Ag2TeSeS2 (Cc)
functional: r²SCAN+rVV10
maximum phonon wavenumber: 353 1/cm
highest zone-center longitudinal optical phonon frequency: 353 1/cm
mean vibrational frequency: 137 1/cm
T_D derived from the average phonon frequency: 263 K
width of the largest phonon bandgap: 60 1/cm
ZPVE: 25.5 meV per atom

Ca2ZnAsP (Cmc21)
functional: r²SCAN
centroid of the Ca-projected phonon DOS: 177 1/cm
centroid of the Zn-projected phonon DOS: 134 1/cm
centroid of the As-projected phonon DOS: 149 1/cm
centroid of the P-projected phonon DOS: 243 1/cm

Ca2CuFeO3S (P4/nmm)
functional: r²SCAN
ΔE_f: -2.11 eV atom⁻¹

AgMn2InS4 (I-42m), at 300 K
functional: r²SCAN
median mean free path Λ of thermal energy carriers: 33 nm
median velocity of the phonons responsible for heat conduction: 1.7 km/s
median τ of heat-carrying phonons: 18 ps